Simulation summary

* CuSrF4 (Cmcm): PET-OMat-S (machine-learned potential) lowest zone-center optical phonon frequency (negative if imaginary) -107.0 cm⁻¹
* H-type La2Si2O7 (P-1), ε_[010] = +1.5%, uniaxial: DFT-r2SCAN lowest zone-center optical phonon frequency (negative if imaginary) 47.20 cm⁻¹, relative permittivity ε_r (electronic contribution, averaged over directions) 3.437, mean long-wavelength refractive index 1.854; vs measured: unstrained La2Si2O7 (phase not stated): refractive index 1.762 (at 589 nm, greatest principal value)
* wurtzite ZnS: DFT-PBEsol lowest zone-center optical phonon frequency (negative if imaginary) 68.77 cm⁻¹
* C8H10Se4 (P2_1): rVV10 lowest zone-center optical phonon frequency (negative if imaginary) 23.95 cm⁻¹
* La2AlSi (Amm2): PET-OMat-S (machine-learned potential) lowest zone-center optical phonon frequency (negative if imaginary) 77.13 cm⁻¹
* ScGaN2 (R-3m): DFT-r2SCAN lowest zone-center optical phonon frequency (negative if imaginary) 130.4 cm⁻¹
* Ti2HfLuN4 (P2/m): PET-OMat-S (machine-learned potential) lowest zone-center optical phonon frequency (negative if imaginary) 104.4 cm⁻¹
* RuBaN3 (C2/m): PET-OMAD-S (machine-learned potential) lowest zone-center optical phonon frequency (negative if imaginary) 67.50 cm⁻¹